Crystal	Symmetry	System	Theory	Remark	Result
gas-phase dissociative electron attachment e⁻ + AsH2Me → AsHMe⁻ + H	-	-	B2GP-PLYP-D3(BJ)//ωB97X-D3(BJ)	not checked against measurements	thermochemical threshold energy at 0 K 2.17 eV
pristine Ru(0001)	-	HfI4 adsorbed on a full inhibitor layer of pyridine (bound by pyridine → pyridine*; 2.5 per nm²), slab cell with a surface area of 1.57 nm²	transition-state theory on r2SCAN+rVV10	not checked against measurements; with estimated vibrations	Arrhenius activation energy of molecular desorption (250 °C) 0.60 eV; log10 of the prefactor of molecular desorption in s⁻¹ (250 °C) 17.8; log10 of the rate constant of molecular desorption in s⁻¹ (150 °C) 10.6; log10 of the rate constant of molecular desorption in s⁻¹ (250 °C) 12.0; log10 of the rate constant of molecular desorption in s⁻¹ (350 °C) 12.9
Si(110) slab with one H adsorbed on each Si atom of the top layer	-	butanethiol adsorbed, slab cell with a surface area of 1.25 nm²	HSE06-D3(BJ)//r2SCAN+rVV10	not checked against measurements	molecular adsorption energy (negative if bound) -0.47 eV
α-cristobalite SiO2(101) with 4.9 single silanols per nm²	-	O atom (in C7H12HfNO; bonded to H and Hf; accepting an H bond from O, donating an H bond to O) of the adsorbed product of the step O-Hf(C5H5)(NMe2)2* + H2O → O-Hf(C5H5)(NMe2)(OH)* + HNMe2 (earlier: HfCp(NMe2)3 binds at O-H and loses NMe2 as HNMe2), coverage 0.61 per nm²	r2SCAN on r2SCAN+rVV10 geometries	the product may have lower forms	Bader charge of O (ground state) -1.30 e; Bader charge of O (with the core hole, counting its charge) -0.78 e; adsorbate's gain of Bader electrons with the core hole (which overstates the charge transfer) 0.14
amorphous InGaZnO$_4$	-	In atom (bonded to 5 O and 1 H; to 5 O without the defect; 1.88 Å from the defect) at an O vacancy holding one H (charge -1; as H on metal; the missing O was bonded to 3 In; nearest metals In at 1.9 Å, In at 2.0 Å, In at 2.2 Å, Zn at 3.0 Å and In at 3.1 Å)	r2SCAN	such values missed their lab check, which had only other elements; a learned potential made the glass; it may ionize in a larger cell; metals trap two of the electrons, and in HSE06 such forms are almost never as stable as charge +1	quadrupole coupling C_Q of ¹¹⁵In 157 MHz; field-gradient asymmetry η 0.58
the reaction Al(CH3)3* → Al(CH3)2* + CH3* on Rh(111) precovered with 3.0 CH3 per nm²	-	1.01 nm² cell	rev-vdW-DF2	this method missed its lab check on clean surfaces' barriers; the layer rearranges into a higher form than its reference, and a lower one may exist; the search may have missed a lower arrangement of the layer; only an estimate, as no saddle converged	activation barrier from the adsorbed reactant 0.16 eV; energy of the transition state relative to the gas-phase reactant -1.94 eV; energy of the transition state less that on the clean surface, both relative to the gas 0.28 eV
SiO$_2$/4H-SiC(11$\bar{2}$0) system with nitrogen incorporation	-	C atom (bonded to 4 Si at 1.91 to 1.96 Å; 0.6 Å into the 4H-SiC from the interface) in a stack	PBEsol ΔSCF on HSE06 geometries	atoms' shifts narrowly missed their lab check; one small model of the interface	core-level C 1s binding-energy shift (relative to the mean line inside the 4H-SiC) 0.73 eV; initial-state part of the C 1s shift (relative to the mean line inside the 4H-SiC) 0.62 eV; final-state (screening) part of the C 1s shift (relative to the mean line inside the 4H-SiC) 0.11 eV
wurtzite AlN with Zn on 16.7% of the cation sites and Hf on 16.7% of the cation sites	-	(0001) film at -2% biaxial strain, one quasi-random Al32Zn8Hf8N48 cell, single domain	r2SCAN+rVV10	not checked against measurements	piezoelectric constant e33 1.62 C/m²; piezoelectric constant e31 -0.74 C/m²; piezoelectric constant e15 -0.46 C/m²; piezoelectric constant e31,f of a clamped film -1.40 C/m²
capture of a free electron by vapor-phase W(OH)3 with dissociation to W(OH)2⁻ + OH	-	-	CCSD(T)//ωB97X-D3(BJ)	not checked against measurements; a ground state's spin is unsure	thermochemical threshold energy at 0 K 3.68 eV
CH$_2$ on Al-terminated gamma-TiAl(110)	-	-	RPBE//rev-vdW-DF2	the same calculation in rev-vdW-DF2 missed its lab check	formation energy (against CH4(g) and H2(g)) 1.02 eV
one palladium atom on an unsupported, defect-free monolayer of InSe	-	adsorbed state, relaxed	r2SCAN+rVV10	this method missed its lab check	distance from the sheet's mid-plane 2.48 Å
a free-standing (010) film of 6 cation layers cut from polar orthorhombic (Pca21) HfO2	-	polar axis c, with 4 H2O taken up on each face per 26 Å² cell	one-shot HSE06 on r2SCAN+rVV10 orbitals and geometries	not checked against measurements; some molecules are loosely bound and turn easily; sensitive to the arrangement of H	change in ionisation energy from the bare film (from the bulk band edge, mean of both faces) -0.01 eV
gaseous GaH2(OMe)	-	name: dihydrido(methoxo)gallium	ωB97M-V//ωB97X-D3(BJ)	-	O 2p share of the orbital emptied by vertical ionization 72 %; H 1s share of the orbital emptied by vertical ionization 14 %; C 2p share of the orbital emptied by vertical ionization 6 %; Ga 4p share of the orbital emptied by vertical ionization 5 %; root-mean-square radius of the orbital emptied by vertical ionization 1.3 Å
HfO$_2$/SiO$_2$ bilayer on (001)-oriented Si$_{0.75}$Ge$_{0.25}$ epitaxially strained to the Si lattice	-	mean line of the regular Si atoms inside the amorphous SiO2 on the channel's upper face in a stack	PBEsol ΔSCF on HSE06 geometries	one small model of the interface; the alloy is an ordered stand-in; the frozen core made Si's shifts 12% too large in test molecules; includes this model's interface dipole	core-level Si 2p binding-energy shift (relative to the mean line inside the Si0.75Ge0.25) 3.44 eV
gaseous Ir(SiH3)(CO)	-	name: carbonyl(silyl)iridium	B2GP-PLYP-D3(BJ)//ωB97X-D3(BJ)	not checked against measurements	vertical ionization energy 8.46 eV; adiabatic ionization energy (the cation is rearranged) 7.82 eV; vertical electron affinity 1.24 eV; anion vertical detachment energy 3.34 eV
aqueous cleavage of the Sn-O bond of Sn(CH3)(OH)2-OSn(OH)2CH3 (a cluster model of a tin-oxo resist) by water (helped by NH3)	-	hydrolysis in 1 M etchant with 3 extra explicit solvent waters	ωB97M-V/C-PCM//B3LYP-D4	this method missed its lab check; no saddle was found, so a constrained structure stands in for it; includes the metal's uptake of water; the metal may hold too few waters; forms with a further bridge, which can be much lower, were left out	Gibbs energy of the transition state relative to the separated reactants (Sn-O breaks, 25 °C) 2.9 kJ/mol
amorphous Al$_2$O$_3$ film surface with an areal OH density of 7.2/nm²	-	Mo(CO)6 adsorbed on a full inhibitor layer of butanoic acid (bound by nPrCOOH + OH* → C4H7O2* + H2O; 4.5 per nm²), slab cell with a surface area of 1.11 nm²	transition-state theory on rev-vdW-DF2//r2SCAN+rVV10	not checked against measurements; one patch of a glass that a learned potential made; the slab has a lower form; with estimated vibrations	log10 of the rate constant of molecular desorption in s⁻¹ (150 °C) 12.8
gas-phase reaction AlEt2Cl + H2O → AlEt2(OH) + HCl	-	-	transition-state theory on PBE0-D3(BJ)//ωB97M-V	not checked against measurements; the saddle lies below the separated products; the reactants first form a complex; the barrier from the reactants' complex may be much higher	log10 of the rate per molecule in s⁻¹ under 100 Pa of the co-reactant (200 °C) 2.6; log10 of the rate per molecule in s⁻¹ under 100 Pa of the co-reactant (300 °C) 2.6; log10 of the rate per molecule in s⁻¹ under 100 Pa of the co-reactant (400 °C) 2.6
N$_2$H$_4$(a) → NH$_2$NH(a) + H(a) on the Mo(110) surface with a preadsorbed fluorine density of 7.1 atoms/nm²	-	lateral cell area: 1.12 nm²	harmonic transition-state theory on RPBE//rev-vdW-DF2	the layer rearranges into a higher form than its reference, and a lower one may exist	log10 of the forward rate constant in s⁻¹ (200 °C) 4.3; log10 of the forward rate constant in s⁻¹ (300 °C) 5.9; log10 of the forward rate constant in s⁻¹ (400 °C) 7.0; log10 of the backward rate constant in s⁻¹ (300 °C, per site at unit coverages) 0.3
CF$_2$ICF$_2$ + I⁺ + 2e⁻ channel in the electron ionization of gas-phase CF$_2$ICF$_2$I	-	parent molecule: tetrafluoro-1,2-diiodoethane	PBE0-D3(BJ)//ωB97X-D3(BJ)	-	thermochemical threshold energy at 0 K 12.42 eV
[Cd(C$_3$H$_2$O$_4$)(H$_2$O)$_6$] in water	-	distorted capped trigonal prismatic, singlet, ligand bound by 1 carboxyl O; ligand, in any protonation state: malonate	B3LYP-D4/C-PCM with no outer waters	-	bond length from Cd to the ligand's carboxyl O 2.277 Å; shortest bond length from Cd to water 2.345 Å; longest bond length from Cd to water 2.605 Å
dissociative electron capture by gaseous BH$_2$(OH) to give BH(OH) + H⁻	-	-	PBE0-D3(BJ)//ωB97X-D3(BJ)	not checked against measurements	thermochemical threshold energy at 0 K 3.66 eV
precomplex for the vapor-phase conversion of HfI$_4$ and Si(OH)(OSiH$_3$)$_3$ into Hf(OSi(OSiH$_3$)$_3$)I3 and HI	-	singlet; second reactant: a molecular model of a lone silanol; surface modeled: silica	PBE0-D3(BJ)//ωB97X-D3(BJ)	not checked against measurements	enthalpy at 298 K relative to the separated reactants -79.1 kJ/mol
aqueous [MoO2(C2O4)2]²⁻	-	distorted octahedral, singlet, ligand bound by 4 carboxyl O; ligand, in any protonation state: oxalate	ωB97M-V/SMD//B3LYP-D4 with no outer waters	-	intrinsic atomic orbital charge on Mo 1.86 e; mean intrinsic atomic orbital charge per oxalate ligand -1.35 e; mean intrinsic atomic orbital charge per oxo ligand -0.58 e
reaction WCl$_2$(NH$_2$)⁺(g) → WCl$_2$(g) + NH$_2$⁺(g)	-	-	ωB97M-V//ωB97X-D3(BJ)	not checked against measurements; a ground state's spin is unsure	dissociation energy at 0 K 7.69 eV
molybdenum disilicide	I4/mmm	C11b crystal, pulled along [001], hydrostatic confining pressure held at 4 GPa, other stresses relaxed, stress and strain exclude the hydrostatic preload	r2SCAN	past the first instability in r2SCAN	transverse strain (along [100], at 12.5% tensile strain) -2.1 %; transverse strain (along [100], at 15% tensile strain) -2.5 %; transverse strain (along [100], at 17.5% tensile strain) -2.8 %; transverse strain (along [100], at 20% tensile strain) -3.1 %; transverse strain (along [100], at 22.5% tensile strain) -3.4 %
ruthenium aluminide	Pm$\bar{3}$m	carbon atoms inserted at random interstitial positions, 2.8 for every 100 atomic sites of the perfect crystal	PBEsol	-	density 7.95 g/cm³; volume change from the perfect crystal with as many sites (uncertain by 0.5 points or more) 1.9 %
Ru at the Σ5 (310)[001] symmetric tilt grain boundary in fcc Cu	-	substituting for Cu, 1.24 solute atoms per nm²	LDA + Landauer transport	the same calculation in r2SCAN missed its lab check on pure metals' clean boundaries; what a magnetic solute adds depends strongly on the functional; the functionals differ on the solute's moment; may not be converged; its magnetic state is unsure	specific resistance added to the clean boundary's 0.163 fΩ m²; specific resistance 0.312 fΩ m²; mean electron reflection probability 26.3 %; Landauer conductance per area 0.8456 ×10¹⁵ S/m²
amorphous Si$_3$N$_4$ film surface with NH$_2$ and NH site densities of 4.3 and 4.3 nm⁻², respectively	-	reaction N-H* + HfCl4 → N-HfCl3* + HCl at a full inhibitor layer of CF3COOH (bound by CF3COOH + NH2* → C2O2F3* + NH3; 3.4 per nm²), A = 1.16 nm², P = 10 Pa	transition-state theory on ωB97M-V//r2SCAN+rVV10	not checked against measurements; from a constrained structure, not a true saddle; its edge-sharing tetrahedra may be unusually reactive; one patch of a glass that a learned potential made; the slab has a lower form; with estimated vibrations	log10 of the net rate per site in s⁻¹, ignoring competing reactions (150 °C) -5.1; log10 of the net rate per site in s⁻¹, ignoring competing reactions (250 °C) -4.2; log10 of the net rate per site in s⁻¹, ignoring competing reactions (350 °C) -3.8
(001)-oriented SrRuO$_3$/P4mm-BaTiO$_3$/SrRuO$_3$ heterostructure with RuO$_2$-terminated electrodes under short-circuit boundary conditions	-	17 cation planes thick, ending in BaO, cubic perovskite SrRuO3 strained to fit the film, abrupt single-domain model, with La in place of all the outermost cations at its top interface, polarized away from the top interface, reached by spontaneous reversal from the opposite polarity	LDA on r2SCAN+rVV10 geometries	not checked against measurements; sensitive to spin; a band edge is near the Fermi level in r2SCAN+rVV10, so carriers may spill into the film	out-of-plane electric field in the film (negative if it opposes the polarization) -0.7 MV/cm
an isolated pair of neutral He and Re atoms	-	lowest electronic state found, relative to the separate atoms	scalar-relativistic PBE0	not checked against measurements	interaction energy (0.1 Å apart) 9245.1 eV; interaction energy (0.125 Å apart) 6318.4 eV; interaction energy (0.15 Å apart) 4513.8 eV; interaction energy (0.2 Å apart) 2500.8 eV; interaction energy (0.25 Å apart) 1518.0 eV; interaction energy (0.3 Å apart) 992.1 eV
elementary step CH$_3$CHCH* → CH$_3$CCH* + H* on the N-terminated (10$\bar{1}$1) surface of ε-phase TaN	-	-	harmonic transition-state theory on RPBE//rev-vdW-DF2	-	log10 of the forward rate constant in s⁻¹ (200 °C) 11.3; log10 of the forward rate constant in s⁻¹ (300 °C) 11.7; log10 of the forward rate constant in s⁻¹ (400 °C) 12.1; log10 of the backward rate constant in s⁻¹ (300 °C, per site at unit coverages) 3.6